Computed values

DFT-LDA predicts that WTiIr2O8 (space group Cmm2) (-1% biaxial strain in the (100) plane) has a calculated energy gap of 0.4 eV.